WC gives hexagonal La-Ga-Al compound LaGaAl [#187] a cell volume per atom of 24.0 Å3/atom.
DFT-LDA predicts that MgAcGeBr [R-3m] has a calculated band-gap energy of 0.82 eV.
PBEsol+SOC gives tetragonal Ti-In compound TiIn [#123] (constrained to the MnIn lattice) a density of states N(E) averaged over approximately E_F ± 0.2 eV of 0.724 states/eV per atom.
PET-OMat-S+D3(BJ) (machine-learned potential) gives monoclinic RbAgZnS₂ (rubidium silver zinc sulfide) [#15] a Voigt–Reuss–Hill shear modulus of 10.23 GPa, an aggregate Young's modulus Y (VRH) of 28.50 GPa, a Voigt-Reuss-Hill Poisson ratio ν_VRH of 0.393, a longitudinal wave velocity of the polycrystalline aggregate of 3.570 km/s, an aggregate shear-wave velocity V_S of 1.496 km/s and a θ_D from the mean sound velocity of 176.0 K.
r²SCAN gives monoclinic BeMg₂CdTe₄ (beryllium magnesium cadmium telluride) [#8] a formation energy of -0.74 eV atom⁻¹.
GGA-PBEsol predicts that monoclinic Ga₆SbAs₅ [#8] (remark: without LO-TO splitting) has a highest phonon wavenumber at q = 0 (without LO–TO splitting) of 265 cm-1.
GGA-PBEsol predicts that orthorhombic Rh-Cu-Ti compound Rh₂CuTi₃ [#65] (constrained to the Rh₂CuAl₃ lattice) has a density of states N(E) averaged over approximately E_F ± 0.2 eV of 0.802 states/eV per atom.
GGA-PBEsol predicts that CsRbSbF5 [Amm2] (+1.6% biaxial strain in the (100) plane) has an energy difference ΔE with respect to the unstrained lattice of 0.722 meV/atom and a mean in-plane normal stress in the tension-positive convention of 0.344 GPa.